DFT results

According to r²SCAN+rVV10, SiH2I2 adsorbed on a full inhibitor layer of butanethiol (bound by BuSH → C4H9S* + ½ H2; 5.6 per nm²), less one molecule per cell, on TiN(100) (clean surface) (A = 1.78 nm² per cell) (remark: the reference layer relaxed to a lower form) has a shortest I–H distance between the molecule and an inhibitor (I in the molecule, H in the inhibitor) of 3.03 Å, a precursor Si height relative to the top of the undisturbed layer (highest heavy atom) of 2.0 Å and a net Bader charge on the adsorbed molecule of 0.04 e.